DFT results

With r2SCAN, we obtain for Ca3EuCl4F4 [P4mm] a V/N of 17.7 Å^3/atom. With r2SCAN, we obtain for Rh2PtGe3(011) [Pnma] (slab: large) a r²SCAN ΔE_ads(H) of -0.34 eV. With r²SCAN+rVV10, we obtain for double hexagonal close-packed La a net magnetization of 0.00 T and a spin polarization ratio at the Fermi energy (absolute value) of 0.00 %. Calculations on Ni5Ta3O12 [Cc] with r²SCAN+U yield a density ρ of 7.95 g cm⁻³ and a formation energy with respect to competing phases of 111 meV per atom. With r2SCAN, we obtain for PaSc5C5 [Cm] a density ρ of 5.17 g cm⁻³, a formation energy with respect to competing phases of 19 meV per atom and a cohesive energy of 6.48 eV per atom. Calculations on CsSc3ReRuSn [I4/mmm] with r2SCAN yield a formation energy per atom of -0.28 eV per atom. With r²SCAN+rVV10, we obtain for KNa2Sb [Fm-3m] a V/N of 28.1 Å^3/atom. Calculations on an interstitial Ag atom in Mg14SnSe16 [I4/mmm] with r²SCAN+rVV10 (remark: may include the filling of a band) yield a binding energy of a single interstitial Ag atom of -0.20 eV. Calculations on Ag2BeSiSe4 [Pc] with r²SCAN+rVV10 yield a V/N of 22.1 Å^3/atom. With r2SCAN, we obtain for RaHfN2 [Pna2_1] a clamped-ion permittivity ε∞ computed with the r2SCAN functional of 5.70. Calculations on MgAlO(BO3) [Pmc2_1] with r2SCAN yield a magnetic moment of 0.00 μB/atom. With r2SCAN, we obtain for FeSi-type RuSi(321) (remark: may be polar) a surface energy γ of 2.54 J m⁻². Calculations on Ru2NbGe(112) [I4/mmm] with r2SCAN yield a surface energy γ of 1.64 J m⁻². Calculations on KNa2Te [R3m] with r²SCAN+rVV10 yield a bulk modulus K of 11 GPa. With HSE06, we obtain for CdZnAsI [Pna2_1] a calculated min. direct gap of 1.95 eV and a calculated Eg^SOC of 1.80 eV. Calculations on Zr16Si4C5N15(10-12) [P3m1] with r2SCAN (remark: perhaps lowered by a distortion) yield a surface energy γ of 2.41 J m⁻². Calculations on NiMoO4 [P-1] with r²SCAN+U+rVV10 yield a bulk modulus K of 141 GPa. Calculations on ZrAl8C7 [R-3m] with r2SCAN yield a density ρ of 3.48 g cm⁻³, a formation energy with respect to competing phases of 11 meV per atom and a cohesive energy of 5.80 eV per atom. With r²SCAN+rVV10, we obtain for ordered In0.8Ga0.2Te [Cm] a density ρ of 5.58 g cm⁻³, a formation energy with respect to competing phases of 8 meV per atom and a cohesive energy of 3.04 eV per atom. Calculations on K3BaSc4AsSe7 [Cm] with HSE06 yield a calculated Eg of 1.64 eV. Calculations on YPt3Cu6Au3(001) [Imm2] with RPBE (remark: relaxed again to a volume 11% larger than its try's) yield a DFT-RPBE adsorption energy E_ads of O of 0.56 eV, a CO adsorption energy (RPBE) of -1.35 eV and an energy of adsorption of O minus that of CO using the Hammer–Hansen–Nørskov revised PBE (RPBE) functional of 1.92 eV. Calculations on ZnAl2GeN4 [I-42m] with HSE06 yield a calculated Eg of 4.23 eV. With r2SCAN, we obtain for Y2HfSnW2O12 [P2] a bulk modulus K of 150 GPa. With r2SCAN, we obtain for La6Rh5 [Pnnm] a formation energy per atom of -0.76 eV per atom.